{"compound": "otherwise hydrogen-covered germanium (110) face", "system": "band of the torsion of SiH bonded to Ge (mixed with the bend of H bonded to Ge and Si; one mode per cell) at the reacting site after the step SiH3* → SiH* + H2(g) (at two bonded surface atoms (Ge-SiH3 and Ge-H)), cell area 1.4 nm²", "method": "rev-vdW-DF2", "remark": "not checked against measurements; the product may have lower forms", "infrared intensity per cell for polarization perpendicular to the surface [km/mol]": 0.3}
{"compound": "amorphous SiO₂ surface model (OH coverage = 4.1 nm⁻²)", "system": "band of the bend of OH bonded to Si (mixed with the motion of the slab's own bonds; Si-O stretch of OH bonded to Si; the 3rd highest in wavenumber of 4 such; one mode per cell) at the reacting site before the step O-H* + SiMe2(NMe2)2 → O-SiMe(NMe2)2* + CH4, cell area 1.5 nm²", "method": "PBEsol", "remark": "not checked against measurements; one small patch, and a learned potential made the glass; less sure, as it couples to atoms that were held; rough, from few k-points", "absolute IR intensity A per cell (E ∥ surface, both directions summed) [km/mol]": 190}
{"compound": "hydroxylated (001) surface of monoclinic HfO₂ with 7.6 bridging OH groups per nm²", "system": "band of the Si-O stretch of O bonded to two Hf and Si (mixed with the skeletal bend at Si bonded to three C and O; one mode per cell) at the reacting site after the step O-H* + SiMe3(NMe2) → O-SiMe3* + HNMe2, cell area 1.1 nm²", "method": "r2SCAN+rVV10", "remark": "not checked against measurements; the product may have lower forms", "infrared intensity per cell for polarization perpendicular to the surface [km/mol]": 190}
{"compound": "β-Si3N4(0001) with 6.0 NH2 and 6.0 NH per nm²", "system": "band of the antisymmetric deformation of CH3 bonded to C (mixed with the umbrella of CH3 bonded to O; antisymmetric deformation of CH3 bonded to O; 5 modes per cell) at the reacting site after the step N-H* + Hf(MeCp)2Me(OMe) → N-Hf(MeCp)2(OMe)* + CH4, 1.5 nm² cell", "method": "r2SCAN+rVV10", "remark": "not checked against measurements; the product may have lower forms", "infrared intensity per cell for polarization perpendicular to the surface [km/mol]": 12}
{"compound": "otherwise H-covered Si(110)", "system": "band of the bend of GeH bonded to two Ge and two Si (2 modes per cell) at the reacting site after the step GeH3* → GeH* + H2(g) (at two bonded surface atoms (Ge-GeH3 and Ge-H)), 1.3 nm² cell", "method": "r2SCAN+rVV10", "remark": "not checked against measurements; this method's intensities are noisy on Si and Ge, and weak ones by twofold or more; the product may have lower forms", "infrared intensity per cell for polarization perpendicular to the surface [km/mol]": 0.1}
{"compound": "Si0.5Ge0.5(100)-(2×1), with one H on each dimer atom", "system": "band of the Si-H stretch of SiH bonded to three Ge (mixed with the Si-H stretch of SiH bonded to two Ge and Si; one mode per cell), 1.2 nm² cell", "method": "rev-vdW-DF2", "remark": "not checked against measurements; one random arrangement of the alloy", "infrared intensity per cell for polarization perpendicular to the surface [km/mol]": 1.7}
{"compound": "AlN(10-10), with one OH on each top Al and one H on each top N", "system": "band of the torsion of OH bonded to Al (6 modes per cell), 0.9 nm² cell", "method": "PBEsol", "remark": "not checked against measurements; less sure, as it couples to atoms that were held", "infrared intensity per cell for polarization perpendicular to the surface [km/mol]": 0.0}
{"compound": "amorphous Al₂O₃ surface model (OH coverage = 7.2 nm⁻²)", "system": "band of the O-H stretch of hydrogen-bonded OH bonded to three Al (one mode per cell), cell area 1.1 nm²", "method": "rev-vdW-DF2", "remark": "not checked against measurements; one small patch, and a learned potential made the glass", "infrared intensity per cell for polarization perpendicular to the surface [km/mol]": 2.0}
{"compound": "hydroxylated MgO(111), with 13.1 bridging OH per nm²", "system": "band of the bend of OH bonded to Hf and three Mg (the higher in wavenumber of 2 such; one mode per cell) at the reacting site after the step O-H* + HfCl4 → O-HfCl3* + HCl, 0.9 nm² cell", "method": "rev-vdW-DF2", "remark": "not checked against measurements; the product may have lower forms", "infrared intensity per cell for polarization perpendicular to the surface [km/mol]": 94}
{"compound": "Ru(0001) (clean)", "system": "band of the C-H stretch of CH2 bonded to C and three Ru (the lower in wavenumber of 2 such; one mode per cell) at the reacting site before the step Et* + H* → C2H6 (earlier: C2H6 dissociates at a bond to H), cell area 1.0 nm²", "method": "rev-vdW-DF2", "remark": "not checked against measurements", "infrared intensity per cell for polarization perpendicular to the surface [km/mol]": 2.6}